Calculations on amorphous silicon boron yttrium oxide (B/(Si+B+Y) = 0.36, Y/(Si+B+Y) = 0.13) with r2SCAN with HSE06's shift (remark: a learned potential made the glass) yield a calculated optical band gap Eg from the Tauc plot of 6.80 eV and an index of refraction at 633 nm of 1.521.
Calculations on amorphous Ge15Se41Te44 with r2SCAN with HSE06's shift (remark: a learned potential made the glass; this method failed a lab check: Tauc gap, between like materials) yield a calculated optical band gap Eg from the Tauc plot of 0.888 eV.
Calculations on amorphous As26Ge27S12Te35 with r2SCAN with HSE06's shift (remark: a learned potential made the glass; this method failed a lab check: Tauc gap, between like materials) yield a calculated optical band gap Eg from the Tauc plot of 0.763 eV.
With r2SCAN with HSE06's shift, we obtain for amorphous boron calcium oxide (Ca/(B+Ca) = 0.37) (remark: a learned potential made the glass) a calculated optical band gap Eg from the Tauc plot of 6.87 eV and an index of refraction at 633 nm of 1.627.
Calculations on amorphous Hf0.74Y0.15Si0.11OxNy (N/(N+O) = 0.2) with r2SCAN with HSE06's shift (remark: a learned potential made the glass) yield a calculated optical band gap Eg from the Tauc plot of 3.98 eV and an index of refraction at 633 nm of 2.163.
With r2SCAN with HSE06's shift, we obtain for amorphous In0.7Ga0.13Sn0.12W0.05O1.635 (remark: a learned potential made the glass) a calculated optical band gap Eg from the Tauc plot of 2.57 eV and an index of refraction at 633 nm of 2.087.
Calculations on amorphous Te0.6Si0.4 with r2SCAN with HSE06's shift (remark: a learned potential made the glass; this method failed a lab check: Tauc gap, between like materials) yield a calculated optical band gap Eg from the Tauc plot of 1.20 eV.
Calculations on amorphous Si0.91B0.09OxNy (N/(N+O) = 0.3) with r2SCAN with HSE06's shift (remark: a learned potential made the glass) yield a calculated optical band gap Eg from the Tauc plot of 5.93 eV and an index of refraction at 633 nm of 1.635.